Within r2SCAN-D4//PBE0-D3(BJ), the gas-phase reaction WCp(CO)2(NO) → WCp(CO)(NO) + CO (remark: this method missed its lab check; a ground state's spin is unsure) is found to have a bond-breaking enthalpy at 298 K of 281.5 kJ/mol.
Within ωB97M(2)//PBE0-D3(BJ), the gas-phase reaction GaH → Ga + H (remark: not checked against measurements) is found to have a bond-breaking enthalpy at 298 K of 273.6 kJ/mol.
Within ωB97M(2)//PBE0-D3(BJ), the gas-phase reaction AlMeCl2(NH3) → AlMeCl2 + NH3 (remark: this method missed its lab check) is found to have a bond-breaking enthalpy at 298 K of 132.0 kJ/mol.
the gas-phase reaction SiH2(OH2) → SiH2 + H2O was studied in ωB97M(2)//PBE0-D3(BJ) (remark: not checked against measurements), where its bond-breaking enthalpy at 298 K equals 60.2 kJ/mol.
Within r2SCAN-D4//PBE0-D3(BJ), the gas-phase reaction ZnEt → Zn + Et is found to have a bond-breaking enthalpy at 298 K of 51.1 kJ/mol.
the gas-phase reaction ScFCl2 → ScCl2 + F was studied in r2SCAN-D4//PBE0-D3(BJ) (remark: not checked against measurements), where its bond-breaking enthalpy at 298 K equals 653.0 kJ/mol.
Within ωB97M-V//PBE0-D3(BJ), the gas-phase reaction InMe(OH)2 → In(OH)2 + Me (remark: not checked against measurements) is found to have a bond-breaking enthalpy at 298 K of 264.7 kJ/mol, a G(products) − G(reactants) at 298 K and 1 bar of 222 kJ/mol, a G(products) − G(reactants) at 500 K and 1 bar of 192 kJ/mol and a G(products) − G(reactants) at 700 K and 1 bar of 162 kJ/mol.
Within CCSD(T)//PBE0-D3(BJ), the gas-phase reaction BH2(NEt2) → BH2 + NEt2 (remark: not checked against measurements) is found to have a bond-breaking enthalpy at 298 K of 547.9 kJ/mol.
the gas-phase reaction CrO2Me2 → CrO2Me + Me was studied in CCSD(T)//PBE0-D3(BJ) (remark: a large T1 diagnostic; the program warned about an electronic state), where its bond-breaking enthalpy at 298 K equals 244.5 kJ/mol.
Within CCSD(T)//PBE0-D3(BJ), the gas-phase reaction TiBr3 → TiBr2 + Br is found to have a bond-breaking enthalpy at 298 K of 370.9 kJ/mol.
the gas-phase reaction SnMe2(NMe2)2 → SnMe(NMe2)2 + Me was studied in CCSD(T)//PBE0-D3(BJ), where its bond-breaking enthalpy at 298 K equals 274.2 kJ/mol.
the gas-phase reaction CaMe2 → CaMe + Me was studied in ωB97M-V//PBE0-D3(BJ) (remark: not checked against measurements), where its bond-breaking enthalpy at 298 K equals 221.1 kJ/mol, its G(products) − G(reactants) at 298 K and 1 bar equals 187 kJ/mol, its G(products) − G(reactants) at 500 K and 1 bar equals 161 kJ/mol and its G(products) − G(reactants) at 700 K and 1 bar equals 135 kJ/mol.